First-principles data

Task: estimate the hybrid DFT (HSE06) result for BaHfBi2 (space group R-3m) (-2% (0001) biaxial strain).
Answer: DOS within ~0.2 eV of E_F 0.178 states/eV per atom, mean Fermi velocity ⟨v_F⟩ 6.390 10⁵ m/s, total energy per atom referenced to zero strain 6.517 meV/atom and mean in-plane stress σ_∥ (positive = tensile) -1.558 GPa

Task: estimate the r2SCAN+SOC result for Mg4RhZn (space group P4/mmm).
Answer: DOS within ~0.2 eV of E_F 0.301 states/eV per atom

Q: What does DFT (PBEsol) give for ZrTiZn (space group P4/nmm)?
A: The DOS within ~0.2 eV of E_F is 1.033 states/eV per atom, the G_VRH is 39.61 GPa, the isotropic Young's modulus in the Voigt–Reuss–Hill (VRH) scheme is 106.3 GPa, the c11 is 144.7 GPa, the c12 is 81.55 GPa and the c13 is 105.0 GPa.

Task: estimate the DFT (PBEsol) result for HfGa7 (space group Fm-3m).
Answer: DOS within ~0.2 eV of E_F 0.467 states/eV per atom